Calculated properties

compound	symmetry	functional	formation enthalpy [eV/atom]
GdBi3O6	No. 2	r2SCAN+rVV10	-1.95
Ba3Ta4ReO15	No. 127	HSE06	-2.88
MnInO2(BO3)	No. 52	r2SCAN+U	-2.12
Al3BC3	No. 194	r²SCAN	-0.21